{"compound": "kesterite-type SnCu₂MgSe₄", "system": "Bi_Sn, 1 out of 4", "method": "HSE06", "calculated width of the largest electronic gap close to EF [eV]": 0.438, "calculated energy separation between the highest filled and lowest empty states [eV]": 0.000}
{"compound": "NbSe₂ICl", "space_group": "#2", "method": "rVV10", "calculated width of the largest electronic gap close to EF [eV]": 0.813, "calculated energy separation between the highest filled and lowest empty states [eV]": 0.813}
{"compound": "Ga₂In₃PAs₄", "space_group": "#8", "system": "neutral Ga_In (next to 2 As and 2 P), calculated in a cell of 30 atoms", "method": "DD-r2SCANH", "calculated width of the largest electronic gap close to EF [eV]": 0.879, "calculated energy separation between the highest filled and lowest empty states [eV]": 0.879}
{"compound": "HMnCl₃", "system": "In_Mn in a sheet, 1 out of 6", "method": "HSE12", "remark": "not the ground state", "calculated width of the largest electronic gap close to EF [eV]": 2.182, "calculated energy separation between the highest filled and lowest empty states [eV]": 1.554, "net spin magnetisation per cell [μ_B]": 26, "highest spin moment of any atom [μ_B]": 4.603}